DFT results

Q: What does DFT-PBEsol give for a neutral Vac_Ru center (site 1 of 3) in WRu₃O₈ (Pmmm) (24-atom cell, from the pure elements)?
A: The formation energy is 2.66 eV.

Q: What does DFT-PBE give for a neutral Oᵢ center in Ge₅SiN₈ (R-3m) (28-atom cell, from the pure elements)?
A: The formation energy is 2.37 eV.

Q: What does PET-OMat-S (machine-learned potential) give for a neutral In_Al center in InAlPSb (P3m1) (36-atom cell, from the pure elements)?
A: The formation energy is 0.46 eV.

Q: What does MACE-MPA-0 (machine-learned potential) give for a neutral Hᵢ center in 2H-carborundum (P6₃mc) (48-atom cell, Si-rich)?
A: The formation energy is 2.11 eV.

Q: What does RPBE give for a neutral Ag vacancy (next to 8 Ag and 4 In) in Ag6InSn (P4/mmm) (32-atom cell, from the pure elements) (remark: doubtful: it includes the strain energy of another functional's geometry)?
A: The formation energy is 0.54 eV.

Q: What does MACE-MPA-0 (machine-learned potential) give for a neutral Va_S center (next to 4 Sc and 1 V) in ScVSi₂S₂ (P4mm) (24-atom cell, from the pure elements)?
A: The formation energy is 2.69 eV.

Q: What does MACE-MPA-0 (machine-learned potential) give for a neutral Agᵢ center in CuAg₇O₄ (R-3m) (24-atom cell, from the pure elements)?
A: The formation energy is 1.07 eV.

Task: estimate the rVV10 result for a neutral In vacancy in InAl3O6 (R3) (40-atom cell, from the pure elements) (remark: doubtful: it includes the strain energy of another functional's geometry).
Answer: formation energy 7.15 eV

Q: What does DFT (LDA) give for a neutral Csᵢ center in Cs₂PbO₃ (Cmcm) (36-atom cell, from the pure elements) (remark: doubtful: it includes the strain energy of another functional's geometry)?
A: The formation energy is -0.04 eV.

Q: What does DFT-PBEsol give for a neutral Vac_O center (next to 1 Ge and 2 Sn) in Sn₂GeSiO₈ (C2/m) (36-atom cell, from the pure elements) (remark: doubtful: it includes the strain energy of another functional's geometry)?
A: The formation energy is 3.10 eV.

Q: What does PBE+D3(BJ) give for a neutral Geᵢ center in GaSiGe₂ (P1) (32-atom cell, from the pure elements) (remark: doubtful: it includes the strain energy of another functional's geometry)?
A: The formation energy is 1.23 eV.

Task: estimate the PET-OMat-S+D3(BJ) (machine-learned potential) result for a neutral P_Ga center (site 1 of 2) in Ga₂AlP₃ (P3m1) (24-atom cell, from the pure elements).
Answer: formation energy 2.40 eV